Calculated properties

Calculations on the gas-phase reaction AsH2(tBu) + HF → AsH2F + isobutane with transition-state theory on ωB97M-V//PBE0-D3(BJ) (remark: not checked against measurements; the barrier from the reactants' complex may be much higher) yield a log10 of the rate per molecule in s⁻¹ under 100 Pa of the co-reactant (200 °C) of -22.1, a log10 of the rate per molecule in s⁻¹ under 100 Pa of the co-reactant (300 °C) of -17.7 and a log10 of the rate per molecule in s⁻¹ under 100 Pa of the co-reactant (400 °C) of -14.6.